PBEsol gives WMoAl2 [Cmmm] a density of states N(E) averaged over approximately EF ± 0.2 eV of 0.610 states/eV per atom, a ⟨vF⟩ of 6.577 10⁵ m/s, a free-carrier plasma energy averaged over all directions of 7.437 eV and a ⟨ρλ⟩ (orientational average) of 6.865 10⁻¹⁶ Ω m². PBEsol predicts that In2Se [R-3m] has a density of states N(E) averaged over approximately EF ± 0.2 eV of 0.347 states/eV per atom.